With r2SCAN+rVV10, we obtain for SiMe3(NHSiMe3) adsorbed on Si0.5Ge0.5(100)-(2×1), with one Cl on each dimer atom (adsorbed as the whole molecule, 0.82 per square nanometre) (remark: one random arrangement of the alloy) a d_min(H_ads···Cl_surf), nonbonded of 2.96 angstrom.
With r2SCAN+rVV10, we obtain for HCOOH adsorbed on Si(111), with one Cl on each top Si atom (coverage 0.87 per nm², intact) a d_min(H_ads···Cl_surf), nonbonded of 2.71 angstrom, a largest Δd(O-H) on adsorption of 0.003 angstrom, a largest Δd(C-O) on adsorption of -0.003 angstrom and a largest Δd(C-H) on adsorption of 0.001 angstrom.